Computed values

Calculations on the etch step (*N)SiF3 + HF(g) + NH3(g) → *NH + NH3(g) + SiF4(g) (HF breaking the last Si-N back bond, with NH3 as the proton's relay; once the site has reacted with 2 HF) on F/NH-terminated a-Si3N4 (4.3 F/nm², 4.3 NH/nm²) (surface Si with pre-reaction bonds to F of 1.57, 1.58 and 1.58 Å and to N of 1.67 Å, of which the 1.67 Å one breaks, lateral cell area 1.16 nm²) with transition-state theory on r2SCAN+rVV10 (remark: this method missed its lab check on barriers; its edge-sharing tetrahedra may be unusually reactive; one patch of a glass that a learned potential made; one site of one small amorphous model; the products lie above the transition state; the surface is metastable, as it has a lower form) yield a log10 k (k in s⁻¹, reaction from the adsorbed state, 25 °C) of 1.8, a log10 k (k in s⁻¹, reaction from the adsorbed state, 250 °C) of 5.7 and a log10 k (k in s⁻¹, reaction from the adsorbed state, 600 °C) of 7.8.
With transition-state theory on r2SCAN+rVV10, we obtain for tetrakis(dimethylamido)hafnium adsorbed on a full inhibitor layer of butanethiol (bound by BuSH → C4H9S* + ½ H2; 5.7 per nm²), less one molecule per cell, on bare Ru(0001) surface (lateral cell area 1.57 nm², under 10 Pa of gas) (remark: not checked against measurements; with estimated vibrations) a log10 of the equilibrium fractional coverage by the intact molecule at 250 °C, ignoring reactions of -9.7.